{"compound": "Sc2V2O7", "space_group": "C2/m", "system": "(010) surface, 8.9 Å film", "method": "r²SCAN+D3(BJ)", "surface formation energy [J/m2]": 1.58}
{"compound": "Y2AuAg3", "space_group": "P4mm", "system": "(110) surface, 5.2 Å film", "method": "r²SCAN+SOC", "remark": "doubtful: it includes the strain energy of another functional's geometry", "surface formation energy [J/m2]": 1.00}
{"compound": "orthorhombic PdAu2Al6", "space_group": "Immm", "system": "(001) slab, film thickness 12.6 Å", "method": "DFT-PBEsol", "surface formation energy [J/m2]": 1.30}
{"compound": "monoclinic Pt2AgB", "space_group": "P2_1/m", "system": "(110) slab, film thickness 12.5 Å", "method": "DFT-PBEsol", "surface formation energy [J/m2]": 1.61}